Computed values

With r2SCAN+rVV10, we obtain for an unsupported (001) nanosheet comprising 6 cationic layers of orthorhombic Pca21-ZrO2 (polar axis c, 1×2 cell, with 2 × (OH⁻ added on the positive face and H⁺ added on the negative face), doped with 1 Hf for Zr per 53 Å² cell, dopants in the middle layers) (remark: not checked against measurements) a solution energy (taking up monoclinic HfO2 and giving off monoclinic ZrO2) of 0.008 eV per Hf.